Relaxed structures from a DFT study of an ordered monolayer of the phosphonic acid C10H6F17O3P (R-PO(OH)2 → RPO3H* + ½ H2, R = 1H,1H,2H,2H-perfluorodecyl) on bare Al(111)

They can include metastable forms, forms that only their symmetry keeps from distorting, and reference structures, such as a clean host or a free molecule. Many lattices were held, and may come from another functional. Learned potentials proposed many of the starting structures, and made any amorphous part.

A slab (16 Al, 10 C, 17 F, 5 H, 3 O and 1 P atoms), relaxed in rev-vdW-DF2 with the first 8 atoms held:
52
Lattice="-5.6405 0 0 0 -4.8848 0 0 0 42" pbc="T T F"
Al -2.82 -3.257 1
Al 0 -3.257 1
Al -4.23 -0.814 1
Al -1.41 -0.814 1
Al -4.23 -4.071 3.303
Al -1.41 -4.071 3.303
Al -2.82 -1.628 3.303
Al 0 -1.628 3.303
Al -4.215 -2.463 5.635
Al -0.016 -0.016 5.629
Al -2.778 -4.845 5.695
Al -1.445 -2.404 5.663
Al -0.037 -3.281 7.87
Al -4.207 -0.857 7.858
Al -2.858 -3.26 8.199
Al -1.341 -0.851 8.293
O -2.954 -3.474 10.096
O -1.36 -0.623 10.214
P -2.359 -4.601 10.936
H -3.819 -1.594 11.017
H -4.612 -0.098 11.557
C -3.699 -0.703 11.656
O -1.64 -3.847 12.158
H -0.936 -4.361 12.604
F -4.76 -3.07 13.102
C -3.434 -1.096 13.115
H -2.563 -1.768 13.193
F -0.159 -1.142 13.463
C -4.611 -1.832 13.702
H -3.242 -0.207 13.732
C -4.508 -2.072 15.244
F -0.664 -3.628 15.305
F -3.546 -3.031 15.434
F -1.102 -1.511 15.831
F -4.085 -0.911 15.829
C -0.191 -2.519 15.956
C -0.042 -2.843 17.489
F -1.87 -4.366 17.593
F -4.798 -3.87 17.631
F -2.281 -2.23 18.049
F -5.184 -1.733 18.105
C -1.385 -3.246 18.203
C -1.242 -3.543 19.741
F -0.35 -4.562 19.904
F -3.047 -0.216 19.882
F -3.502 -2.963 20.287
C -2.577 -3.954 20.45
F -0.765 -2.428 20.365
C -2.459 -4.212 21.989
F -1.531 -0.268 22.261
F -3.662 -4.647 22.432
F -2.142 -3.078 22.648

A slab (16 Al, 10 C, 17 F, 5 H, 3 O and 1 P atoms), relaxed in rev-vdW-DF2 with the first 8 atoms held:
52
Lattice="2.8203 4.8848 0 -2.8203 4.8848 0 0 0 42" pbc="T T F"
Al 0 1.628 1
Al -1.41 4.071 1
Al 1.41 4.071 1
Al 0 6.513 1
Al 0 3.257 3.303
Al -1.41 5.699 3.303
Al 1.41 5.699 3.303
Al 0 8.141 3.303
Al 1.404 2.455 5.646
Al -1.406 2.45 5.653
Al 0.002 4.864 5.676
Al -0.003 9.736 5.71
Al -0.009 1.675 7.941
Al 0.001 6.552 7.916
Al -1.391 4.11 8.298
Al 1.377 4.088 8.406
O -1.507 4.169 10.201
O 1.552 4.034 10.333
P 0.074 8.845 11.058
H -0.011 6.465 11.249
C 0.275 7.278 11.942
H 1.366 7.218 12.096
O -2.665 5.107 12.181
H 2.164 5.204 12.718
H -1.549 7.009 13.128
C -0.471 7.166 13.28
F 0.015 4.816 13.391
H -0.327 8.07 13.896
C 0.091 6.014 14.085
F 1.453 6.231 14.288
F -1.89 5.607 15.306
C -0.552 5.816 15.49
F -0.289 3.467 15.694
F -0.38 6.987 16.18
C 0.013 4.63 16.349
F 1.368 4.756 16.424
F -1.912 4.443 17.741
C -0.555 4.541 17.813
F -0.351 2.172 17.992
F -0.222 5.689 18.472
C -0.013 3.323 18.645
F 1.345 3.42 18.706
C -0.567 3.235 20.114
F 0.899 7.98 20.06
F -0.262 0.87 20.309
F -0.263 4.393 20.772
C 0.009 2.045 20.952
F -1.461 7.079 21.061
C -0.549 1.914 22.409
F 0.942 6.568 22.408
F 0.071 0.865 22.997
F -0.295 3.028 23.128

A slab (16 Al, 10 C, 17 F, 5 H, 3 O and 1 P atoms), relaxed in rev-vdW-DF2 with the first 8 atoms held:
52
Lattice="-5.6405 0 0 0 -4.8848 0 0 0 42" pbc="T T F"
Al -2.82 -3.257 1
Al 0 -3.257 1
Al -4.23 -0.814 1
Al -1.41 -0.814 1
Al -4.23 -4.071 3.303
Al -1.41 -4.071 3.303
Al -2.82 -1.628 3.303
Al 0 -1.628 3.303
Al -4.217 -2.462 5.636
Al -0.016 -0.012 5.63
Al -2.779 -4.844 5.693
Al -1.446 -2.401 5.67
Al -0.04 -3.278 7.884
Al -4.213 -0.856 7.859
Al -2.869 -3.27 8.247
Al -1.348 -0.847 8.277
O -2.955 -3.466 10.218
O -1.38 -0.632 10.192
H -3.559 -1.806 10.823
P -2.505 -4.772 10.917
O -3.764 -0.862 11.081
H -0.576 -2.811 12.326
C -2.1 -4.384 12.619
H -5.567 -4.412 12.79
C -0.761 -3.708 12.942
H -2.938 -3.753 12.96
H -2.183 -0.445 13.175
C -0.836 -3.293 14.41
F -4.691 -1.735 14.388
F -1.738 -2.245 14.534
F -4.235 -3.852 14.896
C -5.14 -2.839 15.072
F -1.326 -4.337 15.158
C -5.227 -2.519 16.612
F -3.411 -0.976 16.678
F -0.49 -1.513 16.785
F -0.038 -3.64 17.24
F -2.98 -3.103 17.164
C -3.882 -2.09 17.306
C -4.035 -1.783 18.845
F -4.864 -0.71 18.992
F -2.086 -0.414 18.953
F -4.6 -2.868 19.444
F -1.878 -2.542 19.553
C -2.697 -1.45 19.595
F -3.43 -4.669 21.145
C -2.894 -1.036 21.1
F -0.659 -0.206 21.357
F -3.745 -1.904 21.72
C -1.58 -1 21.946
F -1.066 -2.237 22.106
F -1.871 -0.495 23.166

A slab (16 Al, 10 C, 17 F, 5 H, 3 O and 1 P atoms), relaxed in rev-vdW-DF2 with the first 8 atoms held:
52
Lattice="-5.6405 0 0 0 -4.8848 0 0 0 42" pbc="T T F"
Al -2.82 -3.257 1
Al 0 -3.257 1
Al -4.23 -0.814 1
Al -1.41 -0.814 1
Al -4.23 -4.071 3.303
Al -1.41 -4.071 3.303
Al -2.82 -1.628 3.303
Al 0 -1.628 3.303
Al -5.639 -4.836 5.634
Al -2.833 -4.838 5.625
Al -1.413 -2.469 5.692
Al -4.239 -2.446 5.68
Al -1.415 -0.758 7.815
Al -4.239 -0.753 7.907
Al -2.859 -3.177 8.227
Al -5.627 -3.237 8.305
O -2.687 -3.012 10.133
O -0.177 -3.456 10.188
H -2.234 -0.809 10.407
P -1.519 -3.659 10.906
O -1.851 -0.315 11.18
H -0.79 -2.11 12.534
C -1.397 -3.027 12.58
H -3.307 -1.974 12.64
H -0.844 -3.781 13.165
H -3.387 -3.655 13.239
C -2.767 -2.745 13.211
C -2.574 -2.263 14.638
F -1.749 -1.15 14.655
F -4.414 -0.778 14.694
F -4.782 -2.911 15.184
F -1.953 -3.243 15.377
C -3.906 -1.874 15.353
C -3.788 -1.554 16.887
F -5.59 -4.879 16.994
F -2.877 -0.548 17.033
F -0.392 -2.128 17.426
F -3.325 -2.674 17.512
C -5.124 -1.126 17.595
C -4.973 -0.851 19.141
F -4.063 -4.733 19.312
F -1.133 -4.176 19.28
F -4.507 -1.983 19.741
F -1.584 -1.425 19.704
C -0.663 -0.43 19.864
C -0.512 -0.165 21.404
F -5.252 -4.045 21.6
F -2.369 -3.526 21.582
F -0.059 -1.295 22.02
C -1.831 -4.632 22.135
F -2.741 -0.745 22.104
F -1.53 -4.366 23.427

A slab (20 Al, 10 C, 17 F, 5 H, 3 O and 1 P atoms), relaxed in rev-vdW-DF2 with the first 10 atoms held:
56
Lattice="-7.0507 2.4424 0 0 -4.8848 0 0 0 42" pbc="T T F"
Al -2.82 -3.257 1
Al 0 -3.257 1
Al -4.23 -0.814 1
Al -1.41 -0.814 1
Al -5.64 1.628 1
Al -1.41 -4.071 3.303
Al -5.64 -1.628 3.303
Al -2.82 -1.628 3.303
Al 0 -1.628 3.303
Al -4.23 0.814 3.303
Al -4.218 -2.463 5.632
Al -1.452 -2.423 5.647
Al -5.643 -0.017 5.623
Al -0.036 -0.02 5.619
Al -2.796 0.022 5.698
Al -0.045 -3.28 7.922
Al -5.661 1.58 7.935
Al -4.238 -0.866 7.957
Al -2.895 -3.27 8.363
Al -1.377 -0.866 8.359
O -2.932 -3.514 10.259
O -1.281 -0.632 10.255
P -2.046 0.418 11.062
H -0.336 -2.854 11.323
C -0.891 -3.488 12.037
O -2.917 -0.403 12.119
H -6.291 -2.457 12.224
H -3.785 -0.014 12.349
H -1.504 -2.82 12.667
C -6.995 -1.913 12.874
F -5.555 -0.028 13.144
H -0.5 -0.211 13.474
F -4.278 -2.396 13.741
C -6.213 -1.052 13.841
F -0.011 -2.869 14.722
C -5.135 -1.834 14.655
F -3.604 -0.053 15.003
F -5.781 -2.833 15.33
F -2.538 -2.63 15.684
C -4.296 -1.011 15.691
C -3.272 -1.854 16.532
F -1.413 -0.386 16.496
F -5.155 -0.41 16.561
F -3.988 -2.649 17.373
C -2.259 -0.999 17.375
F -0.793 -2.843 17.733
F -2.954 -0.058 18.075
F -6.516 2.004 18.225
C -1.405 -1.824 18.405
C -0.301 -0.998 19.144
F -2.242 -2.339 19.352
F -5.74 -0.311 19.488
F -0.908 -0.011 19.868
C -6.444 0.642 20.136
F -5.572 1.513 20.695
F -0.12 -2.375 21.116

A slab (20 Al, 10 C, 17 F, 5 H, 3 O and 1 P atoms), relaxed in rev-vdW-DF2 with the first 10 atoms held:
56
Lattice="-7.0507 2.4424 0 0 -4.8848 0 0 0 42" pbc="T T F"
Al -2.82 -3.257 1
Al 0 -3.257 1
Al -4.23 -0.814 1
Al -1.41 -0.814 1
Al -5.64 1.628 1
Al -1.41 -4.071 3.303
Al -5.64 -1.628 3.303
Al -2.82 -1.628 3.303
Al 0 -1.628 3.303
Al -4.23 0.814 3.303
Al -1.425 -2.457 5.626
Al -2.856 -0.016 5.63
Al -7.042 2.417 5.627
Al -4.272 -2.422 5.661
Al -5.616 0.022 5.678
Al 0 -3.303 7.919
Al -2.873 -3.279 7.962
Al -1.44 -0.858 7.951
Al -4.191 -0.853 8.407
Al -5.715 1.61 8.371
O -4.227 -0.628 10.307
O -5.808 1.421 10.326
H -6.391 -1.786 10.988
P -5.34 0.132 11.044
O -6.583 -0.844 11.257
H -3.321 -2.767 12.09
H -2.632 0.501 12.377
C -3.391 -3.666 12.728
C -4.791 0.584 12.692
H -5.554 1.262 13.113
H -4.806 -0.333 13.3
F -1.343 -1.708 13.747
F -0.794 -3.85 13.955
C -3.086 -3.268 14.163
C -1.604 -2.862 14.446
F -3.897 -2.205 14.526
F -3.392 0.576 15.014
F -5.968 -0.633 15.713
F -6.644 1.48 15.676
C -1.257 -2.651 15.967
C -6.837 0.265 16.267
F -2.118 -1.726 16.478
F -1.448 -3.841 16.606
F -4.69 -2.986 17.423
F -4.201 -0.239 17.75
C -6.505 0.381 17.803
C -5.023 0.782 18.131
F -0.283 -1.131 18.362
F -6.74 -0.829 18.384
F -2.545 -3.011 19.23
C -4.772 1.084 19.656
F -5.276 -2.57 19.946
F -2.745 -0.163 20.036
C -3.26 1.085 20.064
F -5.405 0.162 20.436
F -3.148 -3.317 21.32

A slab (20 Al, 10 C, 17 F, 5 H, 3 O and 1 P atoms), relaxed in rev-vdW-DF2 with the first 10 atoms held:
56
Lattice="-7.0507 2.4424 0 0 -4.8848 0 0 0 42" pbc="T T F"
Al -2.82 -3.257 1
Al 0 -3.257 1
Al -4.23 -0.814 1
Al -1.41 -0.814 1
Al -5.64 1.628 1
Al -1.41 -4.071 3.303
Al -5.64 -1.628 3.303
Al -2.82 -1.628 3.303
Al 0 -1.628 3.303
Al -4.23 0.814 3.303
Al -4.235 -2.46 5.624
Al -5.673 -0.026 5.627
Al -2.808 -0.025 5.635
Al -0.045 -4.866 5.673
Al -1.392 -2.425 5.678
Al -5.695 1.567 7.933
Al -2.835 -3.293 7.959
Al -4.27 -0.871 7.951
Al -7.039 -0.855 8.405
Al -1.503 -0.87 8.374
O -1.503 -0.657 10.273
O -6.983 -1.049 10.375
H -6.412 0.611 11.004
P -0.413 0.088 11.054
O -6.211 1.56 11.239
H -3.122 0.917 12.221
H -2.796 -0.781 12.632
C -1.018 -4.399 12.716
H -0.75 -3.352 12.933
C -2.531 0.258 12.879
H -0.46 -0.143 13.426
F -5.218 1.03 13.938
F -4.649 -1.088 14.243
C -2.92 0.533 14.321
F -2.692 -3.021 14.62
C -4.406 0.192 14.664
F -2.132 -0.207 15.174
F -0.021 -1.464 15.95
F -6.643 -1.189 15.961
C -4.793 0.322 16.178
C -6.294 0.01 16.511
F -4.53 -3.276 16.551
F -4.025 -0.528 16.921
F -1.768 -3.197 17.701
C -6.57 -0.061 18.062
F -1.41 -1.053 18.164
C -1.027 -2.33 18.453
F -6.133 -1.272 18.512
F -5.861 0.919 18.685
F -3.657 -3.034 19.675
C -1.322 -2.585 19.971
F -1.061 -3.889 20.27
F -3.114 -0.995 20.279
C -2.796 -2.3 20.41
F -0.507 -1.791 20.725
F -2.927 -2.646 21.711

A slab (24 Al, 10 C, 17 F, 5 H, 3 O and 1 P atoms), relaxed in rev-vdW-DF2 with the first 12 atoms held:
60
Lattice="-1.4101 7.3272 0 -5.6405 0 0 0 0 42" pbc="T T F"
Al -5.641 1.628 1
Al -2.82 1.628 1
Al -4.23 4.071 1
Al -1.41 4.071 1
Al -5.641 6.513 1
Al -2.82 6.513 1
Al -4.23 0.814 3.303
Al -1.41 0.814 3.303
Al -5.641 3.257 3.303
Al -2.82 3.257 3.303
Al -4.23 5.699 3.303
Al -1.41 5.699 3.303
Al -4.215 2.412 5.647
Al -1.437 2.432 5.636
Al -1.422 7.306 5.621
Al -2.793 0.015 5.674
Al -5.637 4.862 5.651
Al -2.826 4.898 5.666
Al -5.641 6.467 7.948
Al -5.706 1.587 7.951
Al -4.259 4.031 8.017
Al -1.429 4.032 8.016
Al -2.899 1.622 8.416
Al -2.783 6.436 8.386
O -2.882 1.421 10.311
O -2.82 6.617 10.272
P -2.267 0.258 11.096
H -5.623 6.252 11.133
C -4.944 6.611 11.929
H -3.729 4.796 12.02
H -1.196 1.821 12.183
O -1.363 0.859 12.27
F -6.165 3.949 12.41
H -5.523 7.273 12.592
C -4.316 5.44 12.698
C -5.364 4.575 13.365
F -4.247 2.478 13.455
H -3.636 5.812 13.481
F -6.211 5.331 14.149
C -4.76 3.458 14.275
F -1.336 2.657 14.673
F -5.638 0.473 14.905
F -3.734 3.995 15
C -5.766 2.815 15.288
C -5.323 1.416 15.839
F -3.972 1.414 16.022
F -5.909 3.673 16.338
F -2.709 6.24 16.667
C -0.373 1.044 17.202
F -1.662 1.486 17.17
F -6.2 6.328 17.226
C -1.798 6.834 17.496
F -5.349 1.677 18.213
F -3.855 4.801 18.625
F -1.755 4.141 18.684
C -2.168 6.483 18.981
C -2.652 5.011 19.2
F -3.171 7.307 19.407
F -6.71 6.68 19.761
F -2.766 4.785 20.527

A slab (24 Al, 10 C, 17 F, 5 H, 3 O and 1 P atoms), relaxed in rev-vdW-DF2 with the first 12 atoms held:
60
Lattice="-8.4608 0 0 0 -4.8848 0 0 0 42" pbc="T T F"
Al -5.641 -3.257 1
Al -2.82 -3.257 1
Al 0 -3.257 1
Al -7.051 -0.814 1
Al -4.23 -0.814 1
Al -1.41 -0.814 1
Al -7.051 -4.071 3.303
Al -4.23 -4.071 3.303
Al -1.41 -4.071 3.303
Al -5.641 -1.628 3.303
Al -2.82 -1.628 3.303
Al 0 -1.628 3.303
Al -2.82 -4.874 5.676
Al -5.674 -4.848 5.676
Al -7.012 -2.403 5.705
Al -4.246 -2.448 5.668
Al -1.416 -2.43 5.662
Al -8.444 -0.011 5.668
Al -8.445 -3.26 7.946
Al -2.795 -3.254 8.044
Al -4.263 -0.797 7.961
Al -1.445 -0.814 8.052
Al -5.59 -3.259 8.317
Al -7.107 -0.79 8.375
O -5.575 -3.06 10.209
O -7.105 -0.975 10.314
P -6.589 -2.247 11.028
H -7.699 -4.123 11.094
O -7.817 -3.187 11.408
H -4.303 -0.446 11.634
H -3.74 -2.086 12.045
C -4.38 -1.255 12.382
C -5.829 -1.737 12.573
F -2.035 -4.382 12.836
H -6.464 -0.947 13.008
H -5.86 -2.595 13.26
F -1.679 -1.614 13.396
C -3.864 -0.732 13.711
C -2.325 -0.464 13.765
F -4.506 -4.423 14.017
F -8.295 -3.773 14.356
F -4.174 -1.616 14.717
F -8.082 -1.002 14.986
C -1.786 -0.007 15.171
C -0.23 -4.698 15.28
F -2.389 -3.708 15.481
F -6.272 -3.075 15.953
F -2.141 -0.941 16.099
F -6.024 -0.317 16.538
C -8.209 -4.24 16.712
C -6.657 -4.033 16.847
F -0.359 -3.06 17.018
F -4.136 -2.546 17.537
F -0.131 -0.298 17.618
F -4.001 -4.611 18.277
C -6.181 -3.587 18.273
C -4.63 -3.426 18.431
F -6.746 -2.382 18.573
F -6.581 -4.505 19.199
F -4.381 -2.964 19.678

A slab (24 Al, 10 C, 17 F, 5 H, 3 O and 1 P atoms), relaxed in rev-vdW-DF2 with the first 12 atoms held:
60
Lattice="-8.4608 0 0 0 -4.8848 0 0 0 42" pbc="T T F"
Al -5.641 -3.257 1
Al -2.82 -3.257 1
Al 0 -3.257 1
Al -7.051 -0.814 1
Al -4.23 -0.814 1
Al -1.41 -0.814 1
Al -7.051 -4.071 3.303
Al -4.23 -4.071 3.303
Al -1.41 -4.071 3.303
Al -5.641 -1.628 3.303
Al -2.82 -1.628 3.303
Al 0 -1.628 3.303
Al -2.822 -4.873 5.677
Al -5.675 -4.849 5.68
Al -7.013 -2.404 5.709
Al -4.248 -2.447 5.67
Al -1.417 -2.43 5.662
Al -8.444 -0.01 5.668
Al -8.45 -3.265 7.95
Al -2.798 -3.253 8.047
Al -4.26 -0.793 7.965
Al -1.443 -0.816 8.045
Al -5.591 -3.256 8.338
Al -7.108 -0.794 8.381
O -5.574 -3.051 10.232
O -7.131 -0.987 10.318
P -6.593 -2.242 11.048
H -7.692 -4.127 11.102
O -7.796 -3.205 11.458
H -4.465 -0.232 11.664
H -3.751 -1.835 11.979
C -4.448 -1.08 12.373
C -5.846 -1.689 12.581
F -2.354 -3.837 13.021
H -6.538 -0.962 13.035
F -1.678 -1.061 13.096
H -5.79 -2.555 13.256
C -3.94 -0.578 13.712
C -2.441 -0.119 13.734
F -4.7 -4.374 14.116
F -0.257 -3.121 14.563
F -4.108 -1.548 14.674
F -8.021 -0.337 14.697
C -1.858 -4.795 15.179
C -0.377 -4.279 15.268
F -2.656 -3.902 15.835
F -1.907 -1.109 15.823
F -6.441 -2.812 15.964
F -6.137 -0.044 16.568
C -8.342 -4.027 16.748
C -6.796 -3.773 16.87
F -0.54 -2.942 17.242
F -0.191 -0.224 17.514
F -4.242 -2.369 17.561
C -6.329 -3.308 18.293
F -4.187 -4.413 18.376
C -4.778 -3.203 18.478
F -6.845 -2.076 18.556
F -6.791 -4.188 19.228
F -4.532 -2.706 19.711
